First-principles data

With PBEsol ΔSCF on r2SCAN+rVV10 geometries, we obtain for a C atom (in C4FeO4; bonded to O and Fe; one of 4 alike) of the adsorbed product of the step Fe(CO)5 → Fe(CO)4* + CO on α-cristobalite SiO₂(101) surface with 4.9 single silanol groups per nm² (coverage 0.61 × 10¹⁴ cm⁻²) (remark: not checked against measurements; the product may have lower forms; less sure, as electrons probably drifted into a level that the hole pulls down) a core-level C 1s binding-energy shift (relative to C bonded to O and Fe in gaseous Fe(CO)5, a mean over 5 such atoms) of -1.50 eV.

With r2SCAN ΔSCF on r2SCAN+rVV10 geometries, we obtain for a C atom (in CH2O; bonded to 2 H and O, and to Al of the surface) of the adsorbed product of the step OMe* → H2C=O* + H* (earlier: OMe is adsorbed alone) on clean Al(111) surface (coverage 0.91 × 10¹⁴ cm⁻²) (remark: not checked against measurements; the product may have lower forms) a core-level C 1s binding-energy shift (relative to C bonded to 3 H and O in gaseous MeOH, after adding the adsorbate-free surface's work function) of -3.57 eV, an initial-state part of the C 1s shift (relative to C bonded to 3 H and O in gaseous MeOH, after adding the adsorbate-free surface's work function) of 0.08 eV and a final-state (screening) part of the C 1s shift (relative to C bonded to 3 H and O in gaseous MeOH, after adding the adsorbate-free surface's work function) of -3.65 eV.

With HSE06 ΔSCF on r2SCAN+rVV10 geometries, we obtain for a C atom (bonded to 3 H and S) of intact adsorbed MeSH on bare, unpassivated (1̄11) surface of the monoclinic polymorph of ZrO₂ (coverage 0.75 × 10¹⁴ cm⁻²) (remark: not checked against measurements; at best metastable, as a reacted form is lower) a core-level C 1s binding-energy shift (relative to C bonded to 3 H and S in gaseous MeSH) of -0.67 eV.

With PBEsol ΔSCF on r2SCAN+rVV10 geometries, we obtain for a C atom (in C7H9Ru; bonded to 2 H and 2 C) of the adsorbed product of the step Ru(EtCp)2 → Ru(EtCp)* + EtCp* on bare Ir(111) (coverage 0.98 per nm²) (remark: not checked against measurements; the product may have lower forms) a core-level C 1s binding-energy shift (relative to C bonded to 2 H and 2 C in gaseous Ru(EtCp)2, after adding the adsorbate-free surface's work function) of -0.04 eV.

Calculations on a C atom (bonded to 3 H and Si) of intact adsorbed SiMeCl3 on bare, unpassivated (100) TiN (coverage 0.86 × 10¹⁴ cm⁻²) with PBEsol ΔSCF on r2SCAN+rVV10 geometries (remark: not checked against measurements; at best metastable, as a reacted form is lower) yield a core-level C 1s binding-energy shift (relative to C bonded to 3 H and Si in gaseous SiMeCl3, after adding the adsorbate-free surface's work function) of -3.04 eV.

Calculations on a C atom (bonded to 3 H and C) of intact adsorbed BuSH on clean, distorted cubic TaN(100) surface (coverage 0.65 × 10¹⁴ cm⁻²) with PBEsol ΔSCF on r2SCAN+rVV10 geometries (remark: not checked against measurements; the thin slab distorts; the surface is metastable, as it has a lower form; the slab is probably too thin, so it may be 0.4 eV off; the hole is probably overscreened in this small cell) yield a core-level C 1s binding-energy shift (relative to C bonded to 3 H and C in gaseous BuSH, after adding the adsorbate-free surface's work function) of -1.46 eV.

Calculations on a C atom (in CF; bonded to F, and to O and Hf of the surface) of reacted CF2 (split into CF (on Hf and O) and F (on Hf)) on bare, unpassivated (1̄11) surface of the monoclinic polymorph of HfO₂ (coverage 0.76 × 10¹⁴ cm⁻²) with HSE06 ΔSCF on r2SCAN+rVV10 geometries (remark: not checked against measurements; other products may be lower; less sure, as electrons probably drifted into a level that the hole pulls down) yield a core-level C 1s binding-energy shift (relative to C bonded to 2 F in gaseous CF2) of -4.51 eV.

With PBEsol ΔSCF on r2SCAN+rVV10 geometries, we obtain for a C atom (bonded to O and 2 C; one of 2 alike) of intact adsorbed 2,2,6,6-tetramethyl-3,5-heptanedione (enol) on amorphous Al2O3 with 7.2 OH per nm² (coverage 0.45 per nm²) (remark: not checked against measurements; one small patch, and a learned potential made the glass; the surface is metastable, as it has a lower form; less sure, as electrons probably drifted into a level that the hole pulls down) a core-level C 1s binding-energy shift (relative to C bonded to O and 2 C in gaseous Hthd, a mean over 2 such atoms) of 0.28 eV.

Calculations on a C atom (bonded to 1 C at 1.52 Å and 3 Si at 1.95 Å; 1.5 Å from the defect's centre; 1.3 Å into the 4H-SiC from the interface at the Si face (0001) of 4H-SiC) at a regular C-C bond with added NH (charge +1; spin moment 1 μB; 0.1 Å into the 4H-SiC from the interface at the Si face (0001) of 4H-SiC) in a stack of SiO₂ on 4H-SiC(0001) and (000-1) (model 4) with HSE06 ΔSCF (remark: atoms' shifts narrowly missed their lab check; one small model of the interface; the mean of any spin-split line; a bond of the stack has broken; the named bond stays whole, and another breaks) yield a core-level C 1s binding-energy shift (relative to the mean line inside the 4H-SiC without the defect) of 1.75 eV.

With RPBE ΔSCF on r2SCAN+rVV10 geometries, we obtain for a C atom (bonded to 3 C and Hf; one of 2 alike) of intact adsorbed Hf(MeCp)2Me(OMe) on clean Mo(110) surface (coverage 0.65 × 10¹⁴ cm⁻²) (remark: not checked against measurements; partly dissociated, with a bond stretched by over 18%; at best metastable, as a reacted form is lower) a core-level C 1s binding-energy shift (relative to C bonded to 3 C and Hf in gaseous Hf(MeCp)2Me(OMe), after adding the adsorbate-free surface's work function) of -0.46 eV.

Calculations on a C atom (bonded to 2 O, and to O of the surface) of intact adsorbed CO2 on hydroxylated wurtzite ZnO(0001) (5.6 bridging OH/nm²) (coverage 0.92 × 10¹⁴ cm⁻²) with r2SCAN ΔSCF on r2SCAN+rVV10 geometries (remark: not checked against measurements; the slab has an unscreened polarization field; a bond of the surface opens; less sure, as electrons probably drifted into a level that the hole pulls down) yield a core-level C 1s binding-energy shift (relative to C bonded to 2 O in gaseous CO2) of -5.53 eV and a final-state (screening) part of the C 1s shift (relative to C bonded to 2 O in gaseous CO2) of -3.11 eV.

With HSE06 ΔSCF on r2SCAN+rVV10 geometries, we obtain for a C atom (bonded to 3 H and S) of intact adsorbed MeSH on clean anatase TiO₂(101) (coverage 0.86 × 10¹⁴ cm⁻²) (remark: not checked against measurements) a core-level C 1s binding-energy shift (relative to C bonded to 3 H and S in gaseous MeSH) of -0.45 eV.

Calculations on a C atom (bonded to N and 2 C, and to Rh of the surface; one of 2 alike) of intact adsorbed benzotriazole on clean Rh(111) surface (coverage 1.01 × 10¹⁴ cm⁻²) with r2SCAN ΔSCF on r2SCAN+rVV10 geometries (remark: not checked against measurements) yield a core-level C 1s binding-energy shift (relative to C bonded to N and 2 C in gaseous benzotriazole, a mean over 2 such atoms, after adding the adsorbate-free surface's work function) of -1.01 eV, an initial-state part of the C 1s shift (relative to C bonded to N and 2 C in gaseous benzotriazole, a mean over 2 such atoms, after adding the adsorbate-free surface's work function) of 1.85 eV and a final-state (screening) part of the C 1s shift (relative to C bonded to N and 2 C in gaseous benzotriazole, a mean over 2 such atoms, after adding the adsorbate-free surface's work function) of -2.86 eV.

With r2SCAN ΔSCF on r2SCAN+rVV10 geometries, we obtain for a C atom (in a molecule with no bond to the surface; bonded to 2 O and C) of intact adsorbed CF3COOH on (OH + H)/Si(100)-(2×1) (one pair per dimer, all OH on one side of the row) (coverage 0.85 × 10¹⁴ cm⁻²) (remark: not checked against measurements; the surface is metastable, as it has a lower form; at best metastable, as a reacted form is lower; less sure, as electrons probably drifted into a level that the hole pulls down; a charge-transfer final state, so the main line may lie higher) a core-level C 1s binding-energy shift (relative to C bonded to 2 O and C in gaseous CF3COOH) of -3.32 eV and a final-state (screening) part of the C 1s shift (relative to C bonded to 2 O and C in gaseous CF3COOH) of -3.10 eV.

Calculations on a C atom (in C12H29N3Ta; bonded to 2 H, N and C; 4.0 Å above the adsorbate-free surface's top heavy atom) of the adsorbed product of the step O-H* + Ta(NtBu)(NEt2)3 → O-Ta(NtBu)(NEt2)2* + HNEt2 on hydroxylated hexagonal La2O3(0001), with 10.0 OH per nm² (coverage 0.83 per nm²) with r2SCAN ΔSCF on r2SCAN+rVV10 geometries (remark: not checked against measurements; one of several forms of this termination; the surface is metastable, as it has a lower form; the product may have lower forms; a little less sure, as it converged slowly) yield a core-level C 1s binding-energy shift (relative to C bonded to 2 H, N and C in gaseous Ta(NtBu)(NEt2)3, a mean over 6 such atoms) of -1.72 eV and a final-state (screening) part of the C 1s shift (relative to C bonded to 2 H, N and C in gaseous Ta(NtBu)(NEt2)3, a mean over 6 such atoms) of -0.76 eV.

With r2SCAN ΔSCF on r2SCAN+rVV10 geometries, we obtain for a C atom (bonded to 3 H and N; one of 6 alike) of intact adsorbed HfCp(NMe2)3 on bare Ru(0001) (coverage 0.99 per nm²) (remark: not checked against measurements) a core-level C 1s binding-energy shift (relative to C bonded to 3 H and N in gaseous HfCp(NMe2)3, after adding the adsorbate-free surface's work function) of -0.10 eV.